With r2SCAN+D3(BJ)-ATM, we obtain for RbK2LaI6 (#146) a calculated maximum gap around the Fermi energy of 3.717 eV and a calculated occupied-unoccupied gap of 3.717 eV.
With HSE06, we obtain for Al2BAs3 (#44) a unit-cell edge length a of 3.756 Å, a b of 11.41 Å, a lattice parameter c of 5.459 Å, a crystal density of 4.110 g cm⁻³, a mean NN distance of 2.215 Å and a closest atom–atom distance of 2.083 Å.
With HSE06, we obtain for a Cu atom occupying a Ni lattice site (Cu_Ni) in Ni2GaO4 (#141) (1 of 8 replaced) a total spin moment m_s of the cell of 11 Bohr magnetons and a maximum spin magnetic moment on a single atom of 1.511 Bohr magnetons.
With HLE17, we obtain for a neutral missing Fe atom (V_Fe) (3-fold site) in Fe2SnBiO6 (#146) (40-atom simulation cell) (remark: not the ground state) a mean density of states in a window of roughly ±0.4 eV centred on E_F of 0.240 states/eV per atom, a spin polarization ratio near the Fermi energy of -99.88 %, a total spin moment m_s of the cell of 34 Bohr magnetons and a maximum spin magnetic moment on a single atom of 3.972 Bohr magnetons.
With HSE06, we obtain for a neutral H interstitial in NbCuAl (I4mm) (27-atom cell, from the pure elements) (remark: doubtful: it includes the strain energy of another functional's geometry) a ΔE_f of -0.04 eV.
With PET-MAD-S 1.6 (machine-learned potential), we obtain for a neutral C interstitial defect (C_i) in Zr2N (#164) (27-atom host supercell, N-rich regime) a ΔE_f of -2.39 eV.
With LDA, we obtain for Pb substituting for Ga in Zr5Co2Ga (I4/mcm) (1 in 4) (remark: doubtful: it includes the strain energy of another functional's geometry) a substitutional energy of 0.68 eV.
Calculations on a freestanding sheet of ordered MoTe1.5Se0.5 with SCAN (remark: doubtful) yield an electron affinity of 3.63 eV.
Calculations on Se substituting for Ge in thortveitite-type Sc2Ge2O7 (C2/m) (1 in 8) with r2SCAN yield a substitutional energy of 4.92 eV.
With r2SCAN, we obtain for the (111) surface of YbSn3 (Pm-3m) (5.3 Å film) a work function φ of 3.57 eV.
With HSE06, we obtain for a Si atom occupying a Ge lattice site (Si_Ge) in α-germanium(II) selenide (#62) (1 of 16 replaced) (remark: doubtful: it includes the strain energy of another functional's geometry) a substitutional energy of 0.46 eV.
Calculations on TaNb2Mo5C8 (#6) with r2SCAN yield a mean density of states in a window of roughly ±0.4 eV centred on E_F of 0.452 states/eV per atom and a ΔE_mix vs. Fmm2 Ta3NbC4 and Fmm2 NbMo3C4 of -0.586 meV per atom.
With HSE06, we obtain for a Ga atom occupying a Ge lattice site (Ga_Ge) (site 2 of 2) in Sr2AuGe3 (#69) (1 of 12 replaced) a substitutional energy of -0.01 eV.
With LDA, we obtain for a neutral missing Rh atom (V_Rh) in Ca2RhIn3 (#194) (supercell size: 36 atoms, reference: pure elements) (remark: doubtful: it includes the strain energy of another functional's geometry) a ΔE_f of 1.70 eV.
Calculations on an Ag atom occupying an Ir lattice site (Ag_Ir) in LaIrNi2 (#160) (1 of 8 replaced) with r2SCAN yield a mean density of states in a window of roughly ±0.4 eV centred on E_F of 0.752 states/eV per atom.
Calculations on ordered Cd0.8Zn0.2S0.6Se0.4 (#8) with PET-MAD-S 1.6 (machine-learned potential) yield a lowest q = 0 optical phonon frequency ν_opt (minus sign if imaginary) of 39.20 cm-1.
With PET-OMat-S (machine-learned potential), we obtain for La2Pd3Zn6 (10-10) (#189) (d_slab = 13.2 Å) a specific surface energy of 0.90 J/m².
Calculations on a La atom occupying a Ba lattice site (La_Ba) in Ba3Cr2S6 (#167) (1 of 12 replaced) with PBEsol (remark: not the ground state) yield a substitutional energy of -0.23 eV.
With LDA, we obtain for Rb2MgFeH6 (#164) a calculated electronic band gap of 1.42 eV.
With PET-OMAD-S (machine-learned potential), we obtain for a neutral missing Al atom (V_Al) (site 3 of 3) in Sr2CaAl9 (#166) (supercell size: 48 atoms, reference: pure elements) a ΔE_f of 0.99 eV.
Calculations on SnP2 (#205) with MACE-MPA-0 (machine-learned potential) yield an average volume per atom of 21.4 Å³/atom.
With BEEF-vdW, we obtain for a Hg atom occupying a Ga lattice site (Hg_Ga) in RhCoZnGa (#216) (1 of 8 replaced) a mean density of states in a window of roughly ±0.4 eV centred on E_F of 0.771 states/eV per atom.
With rMS-RPBEl, we obtain for Se substituting for Te (site 1 of 2) in Y4SnPTe2 (P2/m) (1 in 8) a substitutional energy of -0.38 eV.
With r2SCAN, we obtain for CuIrS2 (#11) (remark: doubtful) a direction-averaged hole mass m_h (harmonic mean) of 0.729 m_e.